Calculations on monoclinic Zn2As3Br (C2/c) with PET-MAD-S 1.6+D3(BJ) (machine-learned potential) (remark: without LO-TO splitting) yield a highest optical phonon frequency at Γ of 269 1/cm. Calculations on orthorhombic Ge3Si2C3 (Fmm2) with r2SCAN (remark: without LO-TO splitting) yield a highest optical phonon frequency at Γ of 731 1/cm. With PBEsol, we obtain for orthorhombic La2NiZn (Amm2) (+3% biaxial strain in the (001) plane) (remark: without LO-TO splitting) a highest optical phonon frequency at Γ of 168 1/cm. With r2SCAN+D3(BJ), we obtain for Bi3S3O2 (I4/mmm) (remark: without LO-TO splitting) a highest optical phonon frequency at Γ of 531 1/cm. With PBEsol, we obtain for rhombohedral Al5P3As2 (R3m) (remark: without LO-TO splitting) a highest optical phonon frequency at Γ of 459 1/cm. Calculations on orthorhombic AgGaSTe (I2_12_12_1) with PBEsol (remark: without LO-TO splitting) yield a highest optical phonon frequency at Γ of 312 1/cm. With PBEsol, we obtain for orthorhombic W2InGaO8 (Imm2) (at 1.5 GPa) (remark: without LO-TO splitting) a highest optical phonon frequency at Γ of 769 1/cm. With PET-MAD-S 1.6 (machine-learned potential), we obtain for RbCl2F (P4/mmm) (+1% uniaxial strain along [100], other dimensions held) (remark: without LO-TO splitting) a highest optical phonon frequency at Γ of 468 1/cm. With PBEsol, we obtain for Pb3Si5 (I-42m) (on the lattice of Sn3Si5) (remark: without LO-TO splitting) a highest optical phonon frequency at Γ of 475 1/cm. Calculations on Ru7Pt (Fmm2) with MACE-MPA-0 (machine-learned potential) (remark: without LO-TO splitting) yield a highest optical phonon frequency at Γ of 219 1/cm. Calculations on monoclinic PoCl (C2/m) (+2.25% biaxial strain in the (001) plane, other dimensions held) with LDA (remark: doubtful: it relaxed to a cell whose proportions differ from the given one's by over 8%; without LO-TO splitting) yield a highest optical phonon frequency at Γ of 195 1/cm. Calculations on orthorhombic Sc2InN3 (Immm) (+0.8% biaxial strain in the (010) plane) with PBEsol (remark: without LO-TO splitting) yield a highest optical phonon frequency at Γ of 530 1/cm.